r²SCAN+rVV10 gives amorphous Sb36Ge28S19Te17 (remark: a learned potential made the glass) a harmonic heat capacity (100 K) of 0.195 J/(g K), a harmonic heat capacity (150 K) of 0.228 J/(g K), a harmonic heat capacity (200 K) of 0.244 J/(g K), a harmonic heat capacity (250 K) of 0.253 J/(g K), a harmonic heat capacity (300 K) of 0.258 J/(g K) and a harmonic heat capacity (400 K) of 0.264 J/(g K).
r²SCAN+rVV10 predicts that amorphous Ge15Se75Te10 (remark: a learned potential made the glass) has a harmonic heat capacity (500 K) of 0.295 J/(g K) and a harmonic heat capacity (600 K) of 0.297 J/(g K).